We ran HSE06 on r²SCAN geometries on an O atom (bonded to 3 In and 1 Ga at 1.84 to 2.31 Å) in a-InGaZnO4 cooled at a rate of 3 × 10¹² K/s (defect-free, quenched sample 8) (remark: such values missed their lab check; a learned potential made the glass) and found that its quadrupole coupling C_Q of ¹⁷O is 2.42 MHz.